DFT results

Sr4Se3 [R-3m] was studied in DFT-PBEsol, where its bulk modulus equals 34 GPa.

Within DFT-r2SCAN, NaCuHfSe3 [Pnma] is found to have a bulk modulus of 39 GPa.

ordered Hf<sub>0.5</sub>Zr<sub>0.5</sub>C [R-3m, #166] was studied in DFT-r2SCAN, where its bulk modulus equals 238 GPa.

Within DFT-r2SCAN, B2 YbRu is found to have a bulk modulus of 118 GPa.